DFT results

scandium niobium sulfide (ScNbS<sub>4</sub>) (I-4) was studied in DFT (PBEsol), where its lowest optical phonon at the zone centre (negative if imaginary) equals 64.91 cm⁻¹.
Within DFT (PBEsol), TeSnO<sub>4</sub> (Cmmm) is found to have a hole mass (harmonic mean over directions) of 0.604 m_e.
β-Si<sub>3</sub>N<sub>4</sub> (ε = +2% along [0001], all other strain components zero) was studied in HSE06 hybrid DFT, where its calculated smallest direct gap equals 5.705 eV. Measurements on unstrained Si3N4 (c (cubic), Fd-3m) find a band gap of 4.8 eV.
the Ni-Cu-Al compound Ni<sub>3</sub>Cu<sub>3</sub>Al<sub>2</sub> (R-3m) (in the Ni<sub>3</sub>Cu<sub>3</sub>Sn<sub>2</sub> lattice) was studied in DFT (PBE), where its density of states within about 0.2 eV of the Fermi level equals 0.566 states/eV per atom.
Within optB88-vdW, Ti<sub>2</sub>Si<sub>4</sub>C<sub>5</sub> (R-3m) (remark: doubtful: it includes the strain energy of another functional's geometry) is found to have a formation energy of -0.3 eV per atom.
Within SevenNet-l3i5 (machine-learned potential), tantalum vanadium nitride (Ta<sub>5</sub>VN<sub>6</sub>) (P-62m) is found to have a formation energy of -1.2 eV per atom.
Within DFT-LDA, zinc-blende GaN (F-43m) (+2.4% [001] uniaxial strain) is found to have an energy relative to the unstrained cell of 3.621 meV/atom and a uniaxial stress, positive in tension of 4.462 GPa.
ordered Ba<sub>0.5</sub>Sr<sub>0.5</sub>ZrO<sub>3</sub> (Fm-3m) was studied in SevenNet-0+D3(BJ) (machine-learned potential), where its shear modulus (Hill average) equals 90.40 GPa, its Young's modulus (Hill average) equals 228.4 GPa, its elastic constant C11 equals 314.3 GPa, its elastic constant C12 equals 83.91 GPa, its elastic constant C44 equals 76.82 GPa and its Poisson's ratio (Hill average) equals 0.263.
magnesium scandium gallium oxide (MgScGaO<sub>4</sub>) (R3m) (+4.5% [0001] uniaxial strain) was studied in DFT-LDA (remark: doubtful), where its hole mass (harmonic mean over directions) equals 3.489 m_e.
Within revPBE, GaInN2 (P3m1) is found to have a volume of 14 Å³ per atom.
Within DFT-LDA, HgPBr (Cm) (-0.75% biaxial strain in the (001) plane) is found to have a density of states within about 0.2 eV of the Fermi level of 0.165 states/eV per atom, a mean Fermi velocity of 4.268 10⁵ m/s, an energy relative to the unstrained cell of 1.424 meV/atom and a mean in-plane stress, positive in tension of -1.088 GPa.
Within optB88-vdW, a sheet of ZrSnS2Se2 (+2% uniaxial strain along a shortest lattice vector) is found to have an ionization energy of 6.2 eV.
ordered Hf<sub>0.25</sub>Ti<sub>0.75</sub>Si (Pmn2<sub>1</sub>) (biaxial ε<sub>∥</sub> = -1.5%, (001) plane) was studied in DFT (PBEsol) (remark: doubtful: the average over energy may be far from the value at the Fermi level itself, and can even change the other way), where its density of states within about 0.4 eV of the Fermi level equals 0.349 states/eV per atom.
Within MACE-MPA-0 (machine-learned potential), bcc Fe (pressurized to 2 GPa) is found to have a shear modulus (Hill average) of 100.9 GPa, a Young's modulus (Hill average) of 259.9 GPa, an elastic constant C11 of 294.8 GPa, an elastic constant C12 of 159.5 GPa, an elastic constant C44 of 131.8 GPa and a Poisson's ratio (Hill average) of 0.288. When Fe (Im-3m) at ambient pressure is measured, the Young's modulus is 211.4 GPa (293 K, soft). When Fe (bcc, Im-3m) at ambient pressure is measured, the C11 is 233 GPa (single crystal, 298 K) and the C44 is 117 GPa. When Fe (α, Im-3m) at ambient pressure is measured, the shear modulus is 82 GPa (293 K), the C12 is 146 GPa (298 K) and the Poisson's ratio is 0.29 (298 K).
Ba<sub>8</sub>Bi<sub>4</sub>OH<sub>2</sub> (I4/mmm) was studied in SevenNet-0 (machine-learned potential), where its volume equals 36 Å³ per atom.
Li<sub>2</sub>PbSiO<sub>4</sub> (P3<sub>1</sub>21) was studied in DFT (PBEsol), where its hole mass (harmonic mean over directions) equals 1.088 m_e.
AlCu (P4/mmm) was studied in EAM (force field) (remark: doubtful: it relaxed to a cell whose proportions differ from the given one's by over 8%; without LO-TO splitting), where its highest zone-center phonon equals 319 cm⁻¹.
the Nb-W compound NbW<sub>2</sub> (I4/mmm) was studied in r2SCAN meta-GGA, where its volume equals 17 Å³ per atom.
praseodymium oxide (Pr<sub>2</sub>O<sub>3</sub>) (P6/mmm) was studied in DFT-LDA (remark: doubtful: it includes the strain energy of another functional's geometry), where its energy relative to the P-3m1 structure equals 254.9 meV/atom.
Within PET-MAD-S 1.6 (machine-learned potential), Sr2PtPd3As4 (Cm) (+2.4% biaxial strain in the (001) plane) is found to have an energy relative to the unstrained cell of 8.884 meV/atom and a mean in-plane stress, positive in tension of 2.891 GPa.
zirconium platinum selenide (ZrPtSe<sub>4</sub>) (P2/m) (pressurized to 2 GPa) was studied in rev-vdW-DF2, where its density of states within about 0.2 eV of the Fermi level equals 0.128 states/eV per atom.
Pb2Zn2S3Se (P3m1) was studied in r2SCAN meta-GGA, where its electron effective mass equals 0.77 electron masses.
Within r2SCAN+D3(BJ)-ATM, ZrSiC<sub>2</sub> (P3m1) (biaxially strained by +1.6% in the (0001) plane, cell otherwise fixed) (remark: doubtful) is found to have a mean electronic relative permittivity of 12.45 and a long-wavelength refractive index (mean over directions) of 3.529.
Within DFT (PBEsol), lithium palladium antimonide (Li<sub>2</sub>PdSb) (F-43m) is found to have a lowest optical phonon at the zone centre (negative if imaginary) of 131.5 cm⁻¹.